Simulation summary

ZnAl2O4 spinel (space group Fd-3m), Cr substituting for Al, 1 in 8 by r²SCAN → total magnetization of the cell 3 Bohr magnetons, highest spin moment of any atom 2.577 Bohr magnetons
β-BiTaO₄, cadmium dopant on a bismuth site (site 1 of 2), site fraction 1/4 by WC (remark: doubtful: the moment doesn't fit the electron count, so bands are partly filled on this k-mesh) → total magnetization of the cell 0.876 Bohr magnetons, highest spin moment of any atom 0.161 Bohr magnetons
MoO₃-II, phosphorus dopant on a molybdenum site, x_P = 12.5% by vdW-DF-cx → total magnetization of the cell 1 Bohr magnetons, highest spin moment of any atom 0.588 Bohr magnetons
InAl₃B₂P₆ (space group P3m1), neutral phosphorus-site vacancy (site 6 of 6), 36-atom supercell by r²SCAN → total magnetization of the cell 1 Bohr magnetons, highest spin moment of any atom 0.140 Bohr magnetons
2H-SiC, rhenium dopant on a silicon site, site fraction 1/36 by r2SCAN+D3(BJ)-ATM → total magnetization of the cell 1 Bohr magnetons, highest spin moment of any atom 0.522 Bohr magnetons
Ba₂In₂O₅ (space group Ima2), zinc dopant on an indium site (6-fold site), site fraction 1/8 by vdW-DF-C09 (remark: doubtful: the moment doesn't fit the electron count, so bands are partly filled on this k-mesh) → total magnetization of the cell 0.667 Bohr magnetons, highest spin moment of any atom 0.092 Bohr magnetons
ordered Cs₁.₅Na₁.₅As (space group R3̄m), neutral sodium-site vacancy, 32-atom supercell by HSE12s → total magnetization of the cell 1 Bohr magnetons, highest spin moment of any atom 0.344 Bohr magnetons
laurionite-type BaHOI, yttrium dopant on a barium site, site fraction 1/8 by PBEsol → total magnetization of the cell 0.986 Bohr magnetons
ZnTiNb2O8 (space group P2), neutral Ti interstitial, 24-atom cell by PBEsol+U → total magnetization of the cell 2 Bohr magnetons, highest spin moment of any atom 0.808 Bohr magnetons
HfAt₄ (space group P1̄), neutral astatine-site vacancy (2-fold site), 30-atom supercell by rVV10 → total magnetization of the cell 1 Bohr magnetons, highest spin moment of any atom 0.286 Bohr magnetons
CsRbLi₄Sb₂ (space group Pmm2), neutral rubidium-site vacancy, 32-atom supercell by PBEsol (remark: doubtful) → total magnetization of the cell 0.495 Bohr magnetons, highest spin moment of any atom 0.041 Bohr magnetons
FeTi2O5 (space group Cmcm), neutral O interstitial, 48-atom cell by r²SCAN → total magnetization of the cell 26 Bohr magnetons, highest spin moment of any atom 3.792 Bohr magnetons